Computed values

When thermal ALD of CuAl on Al/Cu-terminated η2-CuAl(001) (axes b < c < a) from Cu(hfac)2, then AlI3, then H2 (doses: 10 Pa for 2 s then 100 Pa for 10 s then 100 Pa for 10 s, with 5 s purges, hfac: hexafluoroacetylacetonate) is calculated with a mean-field microkinetic model on rev-vdW-DF2 (worse than guessing on published processes) (remark: this model missed its lab check; the precursor already loosens a ligand as it lands; the model has no sink for the precursor's carbon, so any that stays limits growth; saturation is unsure, as dense layers rebuild the surface; no growth of CuAl; that may be false, as this functional puts deposition too far uphill), the net Al growth per cycle (400 °C) is 0.00 atoms/nm² and the net Cu growth per cycle (400 °C) is 0.00 atoms/nm².
We ran a mean-field microkinetic model on RPBE//rev-vdW-DF2 (worse than guessing on published processes) on thermal ALD of Ni2Al3 on Al-terminated Ni2Al3(10-11) from Ni(acac)2, then Al(CH3CH(CH2)CH3)3 (doses: 10 Pa for 2 s then 100 Pa for 10 s, with 5 s purges, acac: acetylacetonate) (remark: this model missed its lab check; the precursor already loosens a ligand as it lands; the model has no sink for the precursor's carbon, so any that stays limits growth; no growth of Ni2Al3, with solid C favoured; that may be false, as this functional puts deposition too far uphill) and found that its net Al growth per cycle (200 °C) is 0.00 atoms/nm², its net Ni growth per cycle (200 °C) is 0.00 atoms/nm², its net Al growth per cycle (300 °C) is 0.00 atoms/nm², its net Ni growth per cycle (300 °C) is 0.00 atoms/nm², its net Al growth per cycle (400 °C) is 0.00 atoms/nm² and its net Ni growth per cycle (400 °C) is 0.00 atoms/nm².
We ran a mean-field microkinetic model on r2SCAN+rVV10//rev-vdW-DF2 (worse than guessing on published processes) on thermal ALD of NiAl on Al-terminated NiAl(100) from Ni(CH2CHCH2)2, then Al(CH3)2Cl, then H2 (doses: 10 Pa for 2 s then 100 Pa for 10 s then 100 Pa for 10 s, with 5 s purges) (remark: this model missed its lab check; growth from the precursor alone may be false; the model has no sink for the precursor's carbon, so any that stays limits growth; the cycles deposit an excess of the co-reactant's metal, with solid C favoured; the co-reactant alone keeps depositing its own metal) and found that its net Al growth per cycle (300 °C) is 2.3 atoms/nm², its net Ni growth per cycle (300 °C) is 0.00 atoms/nm², its net Al growth per cycle (400 °C) is 180 atoms/nm² and its net Ni growth per cycle (400 °C) is 0.0050 atoms/nm².
We ran a mean-field microkinetic model on rev-vdW-DF2 (worse than guessing on published processes) on thermal ALD of CuAl2 on Al/Cu-terminated θ-CuAl2(101) from [Cu(iPr-amd)]2, then Al(CH3)3 (doses: 10 Pa for 2 s then 100 Pa for 10 s, with 5 s purges, iPr-amd: N,N'-diisopropylacetamidinate) (remark: this model missed its lab check; growth from the precursor alone may be false; the precursor already loosens a ligand as it lands; the model has no sink for the precursor's carbon, so any that stays limits growth; saturation is unsure, as dense layers rebuild the surface; self-limited growth, off the film's composition, with solid C favoured) and found that its net Al growth per cycle (100 °C) is 0.00 atoms/nm² and its net Cu growth per cycle (100 °C) is 0.19 atoms/nm².
We ran a mean-field microkinetic model on rev-vdW-DF2 (worse than guessing on published processes) on the thermal ALD recipe for RuAl that alternates RuO4 (first) and AlH3(N(CH3)3) (second) on (110)-oriented, Al/Ru-terminated RuAl (doses: 10 Pa for 2 s then 100 Pa for 10 s, with 5 s purges) (remark: this model missed its lab check; saturation is unsure, as dense layers rebuild the surface; the cycles deposit an excess of the co-reactant's metal, with solid Al2O3 favoured; the co-reactant alone keeps depositing its own metal; not yet steady) and found that its net Al growth per cycle (200 °C) is 68000 atoms/nm² and its net Ru growth per cycle (200 °C) is 0.15 atoms/nm².